First-principles data

Compound & Space group & Functional & Result \\
\hline
ScPt$_{2}$In$_{7}$ & I4/mmm, #139 & r2SCAN & In 5p orbital occupancy per atom 2.0; occupied In 5p band centre relative to E$_{F}$ -3.61 eV \\
Sc4CoSn & C2/c & r2SCAN & Sn 5p orbital occupancy per atom 3.5; occupied Sn 5p band centre relative to E$_{F}$ -2.39 eV \\
Hf$_{2}$MnGe$_{2}$ & C2/m, #12 & r2SCAN & Ge 4p orbital occupancy per atom 3.1; occupied Ge 4p band centre relative to E$_{F}$ -3.73 eV \\
SnO & Cmce, #64 & r2SCAN+rVV10 & Sn 5s orbital occupancy per atom 1.5; occupied Sn 5s band center relative to the valence band maximum -4.70 eV; Sn 5p orbital occupancy per atom 1.3; occupied Sn 5p band center relative to the valence band maximum -3.36 eV; O 2p orbital occupancy per atom 4.9; occupied O 2p band center relative to the valence band maximum -3.92 eV \\
ZrTiCuZn & Pma2 & r2SCAN & Zr 4d orbital occupancy per atom 3.4; occupied Zr 4d band centre relative to E$_{F}$ -1.78 eV; Ti 3d orbital occupancy per atom 3.1; occupied Ti 3d band centre relative to E$_{F}$ -1.66 eV; Cu 3d orbital occupancy per atom 9.6; occupied Cu 3d band centre relative to E$_{F}$ -3.52 eV \\
FeNi14Sb & P4/mmm & r2SCAN & Sb 5p orbital occupancy per atom 3.7; occupied Sb 5p band centre relative to E$_{F}$ -5.69 eV \\
RuIr$_{6}$Cu & P4/mmm, #123 & r2SCAN & Ru 4d orbital occupancy per atom 7.1; occupied Ru 4d band centre relative to E$_{F}$ -3.62 eV; Ir 5d orbital occupancy per atom 7.9; occupied Ir 5d band centre relative to E$_{F}$ -3.66 eV; Cu 3d orbital occupancy per atom 9.6; occupied Cu 3d band centre relative to E$_{F}$ -3.01 eV \\
La$_{3}$Ni$_{2}$Zn$_{4}$ & C2/m, #12 & r2SCAN & Zn 3d orbital occupancy per atom 9.9; occupied Zn 3d band centre relative to E$_{F}$ -7.41 eV \\